At the r2SCAN+rVV10 level, a free-standing (001) film of 6 cation layers cut from polar orthorhombic (Pca21) Hf0.5Zr0.5O2 (polar axis c, Hf and Zr in alternate planes, 1×2 cell, with 2 × (OH⁻ added on the positive face and H⁺ added on the negative face), doped with 1 Y for Hf and 1 interstitial H per 53 Å² cell, dopants in the middle layers) (remark: not checked against measurements) shows an Y incorporation energy (sources: bixbyite Y2O3 and H2O, sink: monoclinic HfO2) of -0.130 eV per Y.